We ran PBEsol+DMFT on V substituting for Te in Ag2TeSe4 in Pbam (1 in 4) and found that its max. long-lived d moment (PM state) is 2.172 μB and its largest instantaneous d-electron local moment is 2.590 μB.
When the Sc-Co-Pd-Al compound ScCoPdAl in F-43m is calculated with PBEsol+DMFT, the max. long-lived d moment (PM state) is 0.585 μB and the largest instantaneous d-electron local moment is 1.495 μB.
We ran PBEsol+DMFT on Ti6Pt7Al16 in Fm-3m and found that its max. long-lived d moment (PM state) is 0.068 μB and its largest instantaneous d-electron local moment is 1.651 μB.
We ran PBEsol+DMFT on a substitutional titanium impurity at the calcium site (11-fold site) in Ca3 O1 Si1 in Imma (x_Ti = 8.33%) and found that its max. long-lived d moment (PM state) is 1.833 μB and its largest instantaneous d-electron local moment is 2.160 μB.
When A15 V3Al is calculated with PBEsol+DMFT, the max. long-lived d moment (PM state) is 0.470 μB and the largest instantaneous d-electron local moment is 1.947 μB.
We ran PBEsol+DMFT on the (110) surface of Fe4PtNi in Pmmm (6.2 Å film) and found that its max. long-lived d moment (PM state) is 2.610 μB and its largest instantaneous d-electron local moment is 2.818 μB.
We ran PBEsol+DMFT on W3VS7Se in Pm and found that its max. long-lived d moment (PM state) is 0.280 μB and its largest instantaneous d-electron local moment is 1.800 μB.
We ran PBEsol+DMFT on a substitutional germanium impurity at the cobalt site in fluorite-type CoSi2 (1/8 substitution) and found that its max. long-lived d moment (PM state) is 0.013 μB and its largest instantaneous d-electron local moment is 1.282 μB.